First-principles data

| compound | symmetry | system | observed | theory | remark | result |
|---|---|---|---|---|---|---|
| In$_{2}$MnZrTe$_{4}$ | I$\bar{4}$2m, #121 | - | - | DFT-PBEsol | - | volume per atom 29.5 Å3/atom |
| IrCoNiSi6 | I4mm | at 6 GPa | - | DFT-PBEsol | - | volume per atom 13.1 Å3/atom |
| HfNbN2 | P4/mmm | - | - | DFT-PBE | - | density of states N(E) averaged over approximately E$_{F}$ ± 0.2 eV 0.427 states/eV per atom; mean carrier speed at the Fermi energy 8.572 10⁵ m/s |
| InAlNSb | P3m1 | - | - | DFT-PBEsol | without LO-TO splitting | highest phonon wavenumber at q = 0 (without LO–TO splitting) 661 1/cm |
| alpha-LiBi | - | - | - | PW91 | - | density of states N(E) averaged over approximately E$_{F}$ ± 0.2 eV 0.338 states/eV per atom; mean carrier speed at the Fermi energy 12.58 10⁵ m/s |
| InScSe3 | R-3c | - | - | DFT-PBE | - | density 4.983 g/cm^3; mean nearest-neighbour distance 2.600 Å; lattice constant a 6.970 Å; lattice parameter c 18.85 Å; average nearest-neighbor distance at the 6-coordinate Sc site 2.711 Å |
| rutile SnO$_{2}$ | P4$_{2}$/mnm, #136 | - | density 7 g/cm³ (288 to 298 K), a = 4.73, c = 3.18 Å (cassiterite) | DFT-PBEsol | - | density 6.830 g/cm^3; mean nearest-neighbour distance 2.067 Å; lattice constant a 4.773 Å; lattice parameter c 3.216 Å; average nearest-neighbor distance at the 6-coordinate Sn site 2.071 Å |
| ZrNbIr2 | Amm2 | - | - | DFT-PBEsol | - | heat of formation -0.64 eV per atom |
| CsCl-type InRh | Pm-3m | - | - | revTPSS | - | heat of formation -0.47 eV per atom |
| Ca$_{2}$AlTaO$_{6}$ | P4/mmm, #123 | - | - | SevenNet-0 (machine-learned potential) | - | bulk modulus B$_{0}$ 181 GPa |
| NiAlF$_{5}$ | C2/m, #12 | under biaxial strain of +1.6% in the (001) plane | - | PBEsol+U | - | volume per atom 11.8 Å3/atom |
| Co$_{3}$PdNi$_{2}$ | P3m1, #156 | - | - | DFT-PBEsol | - | volume per atom 11.3 Å3/atom |
| AlB$_{2}$N$_{3}$ | Amm2, #38 | under an applied pressure of 3 GPa | - | HSE06@PBE | - | calculated direct gap E$_{g}$,dir 3.722 eV |
| β′-ZnAg | Pm$\bar{3}$m, #221 | - | - | CHGNet 0.3.0 (machine-learned potential) | without LO-TO splitting | highest phonon wavenumber at q = 0 (without LO–TO splitting) 102 1/cm |
| Hf$_{3}$V$_{2}$ | P3m1, #156 | - | - | DFT-PBEsol | doubtful | density of states N(E) averaged over approximately E$_{F}$ ± 0.2 eV 1.112 states/eV per atom; largest on-site spin moment 1.095 μB |
| W2Ta2S3Se5 | P3m1 | - | - | vdW-DF-cx | - | calculated energy gap 0.00 eV |